formula  space group  case  method  remark  result
gaseous ZnEt(OtBu)  -  name: (tert-butoxo)(ethyl)zinc  binary-encounter-Bethe (BEB) theory on G0W0 levels//ωB97X-D3(BJ)  not checked against measurements  total electron-impact ionization cross section Q_ion(70 eV) 22.1 Å²; total electron-impact ionization cross section Q_ion(100 eV) 21.9 Å²; total electron-impact ionization cross section Q_ion(200 eV) 18.0 Å²; total electron-impact ionization cross section Q_ion(500 eV) 11.1 Å²; total electron-impact ionization cross section Q_ion(1000 eV) 6.90 Å²
monoclinic ZrO₂  P2₁/c, #14  Cl(O) defect, 3-coordinate O site, mean O–Zr bond length 2.09 Å, spin-only moments 0 μB (charge +3) and 1 μB (charge +2), charge +2 in a higher-lying local minimum  HISS  it has rearranged away from the named sites; the same atoms are lower as another defect; one charge is never the lowest (negative U); one vibration describes it poorly; from an extrapolated curve; such values missed their lab check  S_HR in charge state +3, from the geometry of charge state +2 65
initially bare α-Al2O3(1-102), after replacing 4.1 O per nm² by 2 Br each  -  reaction O(surface) + Br2(g) → 2 Br(surface) + 1/2 O2(g), 1.22 nm² cell  rev-vdW-DF2//r2SCAN+rVV10  not checked against measurements; a rebuilt layer, which a real surface needn't reach  average reaction energy from zero to this coverage 0.63 eV
gas-phase formation of RuO(NH₂)₂F₂ and HF from RuO(NH₂)F₃ and NH₃ by protonolysis  -  -  ωB97M-V//ωB97X-D3(BJ)  -  transmission coefficient κ (Eckart tunneling, highest TS, 100 °C) 1; transmission coefficient κ (Eckart tunneling, highest TS, 200 °C) 1; transmission coefficient κ (Eckart tunneling, highest TS, 300 °C) 1; transmission coefficient κ (Eckart tunneling, highest TS, 400 °C) 1
amorphous Ga-Zn-O with Ga:Zn = 1:1  -  Ga atom (bonded to 5 O; 3.95 Å from the defect) at an O vacancy holding one H (charge +1; as H on metal; the missing O was bonded to 1 Ga and 3 Zn; nearest metals Zn at 1.9 Å, Zn at 1.9 Å, Ga at 2.0 Å, Zn at 2.4 Å and Zn at 3.7 Å)  LAK on r2SCAN geometries  such values missed their lab check; a learned potential made the glass  ⁷¹Ga quadrupole coupling C_Q (eQV_zz/h) 20.8 MHz
CuAl₂  I4/mcm, #140  Ru_Cu-N_i pair, modelled in a 96-site supercell of the θ phase  r²SCAN  not checked against measurements  binding energy of the lowest-energy configuration found (positive = attractive) 0.090 eV
carbon in-diffusion at Mo(100)  -  C areal density 1.3 nm⁻², from the energetically preferred site in the top 2.15 Å to that 2.15–4.3 Å below the surface  rev-vdW-DF2  this method missed its lab check  overall activation energy (no ZPE) 2.09 eV; zero-point vibrational energy (ZPVE) correction to the barrier height -0.04 eV; preexponential factor A at 300 °C 8.7e+12 s⁻¹
otherwise clean Si(001)-2×1 with rebonded SB steps  -  reaction PH2* → PH* + H* (decomposition of an adsorbed fragment; the group's H moves to a surface Si atom that is three or more bonds from its site, and its P atom bonds to a surface Si atom that is bonded to its site) at two neighbouring rebonded atoms at a step's foot (Si-PH2 and Si-H), 4.73 nm² cell  transition-state theory on rev-vdW-DF2//r2SCAN+rVV10  r2SCAN+rVV10 missed its lab check on barriers; a bare dimer is flat rather than buckled in some state; a spin crossing wasn't calculated; its electronic state is in doubt; the steps were kept buckled, though a level form with spins is lower in some methods  log10 of k in 1/s for the activated step at a temperature of 400 °C 5.2; log10 of k in 1/s for the activated step at a temperature of 600 °C 7.0; log10 of k in 1/s for the activated step at a temperature of 800 °C 8.1; log10 of k in 1/s for the activated step at a temperature of 1000 °C 8.8
α-quartz SiO₂  -  C(Si)–S(O) pair, charge -1, spin 1/2, about C1 symmetry, nucleus: Si with 4 O at 1.60 to 1.62 Å, 2.92 Å from the atom with the most spin  PBEsol on HSE06 geometries  a lower, rearranged state exists  spin-up minus spin-down electron count in the atom's Voronoi cell 0.022 electrons
near-interface V_In in a pseudomorphic In₀.₅Ga₀.₅As/InP(001) heterostructure  -  5.1 Å into the In0.5Ga0.5As from interface 1, at a site bonded to 4 As, Fermi level at the VBM of In0.5Ga0.5As, against tetragonal In  r²SCAN  one site in one model; the defect moves or rebonds away from this site; not converged with the cell's size; not checked against measurements  formation energy (q = +1) 3.07 eV
N diffusion from a deeper to a shallower site at Al/Ir-terminated IrAl(110)  -  N overlayer of areal density 5.9 nm⁻² (3 atoms per cell), most weakly held atom rising from its optimal site 2.15 to 4.3 Å beneath the surface to its optimal site no more than 2.15 Å beneath it, remainder left adsorbed  BEEF-vdW + harmonic transition-state theory on rescaled rev-vdW-DF2 geometries and vibrations  not checked against measurements; the layer reconstructs the surface, and other reconstructions may be lower; a whole plane shifted sideways, so it may depend on the slab's size  log₁₀[k(200 °C)/s⁻¹] 2.8; log₁₀[k(300 °C)/s⁻¹] 4.5; log₁₀[k(400 °C)/s⁻¹] 5.8
ZrC  Fm-3m, #225  vacancy-assisted yttrium migration, Zr-site substitutional–vacancy pair, vacancy also on the Zr site  RPBE on r2SCAN geometries  the same calculation in r2SCAN missed its lab check; a lower path may be missing  E_a for diffusion at constant c_v 4.15 eV